* ZrPbSi₃Ge₅ (space group Imm2): DFT (r2SCAN) (remark: doubtful: the cell and its end members may not have kept one structure) mixing enthalpy with respect to I4̄m2 Pb₂Si₃Ge₅ and I4̄m2 Zr₂Si₃Ge₅ 1.189 meV per atom